Computed values

We ran optB86b-vdW on r2SCAN geometries on Mo migration by the vacancy mechanism in Pd2Si in P-62m (on Pd's site, paired with a vacancy of Pd) (remark: the same calculation in r2SCAN missed its lab check) and found that its activation energy of diffusion at a fixed vacancy concentration is 1.26 eV. When the band of the Si-O stretch of OH bonded to Si (3 modes per cell) at the reacting site after the step O-HfCl3* + MeNH2 → O-HfCl2(NHMe)* + HCl (earlier: HfCl4 binds at O-H and loses Cl as HCl) on α-cristobalite SiO2(101) surface with 4.9 single silanol groups per nm² (1.6 nm² surface cell) is calculated with r2SCAN+rVV10 (remark: the product may have lower forms), the mean bond distance of the stretching bonds is 1.617 Å and the Cartesian force constant of the bonded pair projected onto the bond axis is 28.1 eV/Å². When IrAl3 in P63/mmc (Na3As structure, under uniaxial tensile stress along [0001]) is calculated with RPBE, the true stress at 1% tensile strain is 2.97 GPa, the true stress at 2.5% tensile strain is 7.02 GPa, the true stress at 5% tensile strain is 12.6 GPa, the true stress at 7.5% tensile strain is 17.0 GPa, the true stress at 10% tensile strain is 20.2 GPa and the true stress at 12.5% tensile strain is 22.0 GPa. When a surface Ta atom (bonded to 5 N, and to N of the adsorbate; 0.3 Å below the adsorbate-free surface's top heavy atom) beside intact adsorbed NO on bare cubic TaN(100), distorted (coverage 0.65 per nm²) is calculated with r2SCAN on r2SCAN+rVV10 geometries (remark: the thin slab distorts; the surface is metastable, as it has a lower form; a bond of the surface opens), the atoms-in-molecules (AIM) charge on Ta in the ground state is 2.24 e and the Bader charge on Ta in the core-hole state, including the charge of the hole is 1.83 e. We ran ωB97X-D3(BJ) on the gas-phase protolysis MoBr4 + H2O2 → Mo(OOH)Br3 + HBr and found that its reaction entropy ΔSr (298 K, 1 bar) is -1.0 J/(mol K) and its ΔZPE of reaction is -9.1 kJ mol⁻¹. When oxygen trapped by the tungsten vacancy in tungsten mononitride in Pm-3m (O coordination: 3 W, host N off-site) is calculated with r²SCAN (remark: not checked against measurements; the lowest interstitial has a host atom off its site, which may take a high barrier to reach; in the undisturbed crystal it would dissolve less, bind to vacancies much more strongly and perhaps move faster), the ZPE-uncorrected E_bind(O_i–vacancy) with attraction taken as positive is 2.36 eV and the binding energy Eb between the vacancy and the O interstitial (zero-point vibrations included, positive if binding is favourable) is 2.36 eV. We ran one-shot HSE06 on r2SCAN+rVV10 orbitals and geometries on an unsupported 6-cation-layer Hf0.5Zr0.5O2 (111) slab cleaved from the monoclinic P21/c phase (Hf and Zr in alternate planes, bare, doped with 1 Ge for Hf per 49 Å² cell, dopants in the second cation layer) (remark: not checked against measurements; the k-mesh can miss a band edge) and found that its dopant-side surface ionization potential is 7.87 eV, its ionization energy at the surface far from the dopants is 7.74 eV, its E_vac − E_CBM at the surface near the dopants is 2.56 eV, its electron affinity Eea of the film face away from the dopants is 2.44 eV and its theoretical band gap Eg (counting any surface states) is 5.30 eV. We ran rev-vdW-DF2 on an adsorbed layer of CN on Al-terminated Ni2Al3(10-11) (supercell area of 1.21 nm²) (remark: the surface itself rearranges) and found that its WF at 9.1 per nm² is 6.83 eV, its mean Bader partial charge summed over each adsorbate, at 9.1 adsorbates per square nanometer is -1.11 e, its WF at 9.9 per nm² is 7.22 eV and its mean Bader partial charge summed over each adsorbate, at 9.9 adsorbates per square nanometer is -1.15 e. We ran r2SCAN-D4//ωB97X-D3(BJ) on the gas-phase ion-pair formation e⁻ + Mg(iPr)2 → Mg(iPr)⁻ + iPr⁺ + e⁻ (remark: not checked against measurements) and found that its thermodynamic threshold (T = 0 K) is 8.35 eV. When O on N's site next to interstitial H in beta-Si3N4 in P63/m (on the N site with 3 Si neighbours at a mean 1.73 Å, net spin 0 μB at charge +2 and 1 μB at charge +1) is calculated with HSE (remark: one charge is never the lowest (negative U); the pair isn't bound at some charges), the configuration-coordinate difference ΔQ between the q = +2 and q = +1 equilibrium geometries is 3.17 amu^½ Å and the maximum atomic displacement between charge states +2 and +1 is 0.51 Å. We ran HSE on a complex of a S dopant on an O site and a F dopant on an O site in monoclinic hafnium oxide in P21/c (charge 0, spin 1/2, on the O site with 3 Hf at a mean 2.08 Å and the O site with 3 Hf at a mean 2.08 Å, about C1 symmetry, nucleus: Hf with 7 O at 2.05 to 2.27 Å, 3.49 Å from the atom with the most spin) (remark: hardly checked against measurements for such a metal; this charge is never the stable one; the orbital term is left out, and may be large; the isotropic part lacks core polarization) and found that its ¹⁷⁷Hf A-tensor eigenvalue of smallest magnitude is 9.21 MHz, its ¹⁷⁷Hf A-tensor eigenvalue of intermediate magnitude is 10.1 MHz and its principal component of A(¹⁷⁷Hf) with the largest absolute value is 10.5 MHz. We ran spin-polarized r2SCAN+rVV10 on geometries relaxed without spin on a wurtzite AlN(0001) thin-film capacitor with its top and bottom Cr(111) electrodes shorted together (8 cation layers thick, bcc Cr strained to match the film, abrupt interfaces, single domain) (remark: the same calculation in HSE06 missed its lab check; an electrode reconstructed) and found that its Φn (P pointing away from the interface) is 2.24 eV, its electron Schottky barrier height with polarization pointing toward the interface is 2.66 eV, its hole SBH at the interface on the tail side of the polarization vector is 2.70 eV and its hole barrier height for polarization directed toward the interface is 2.28 eV.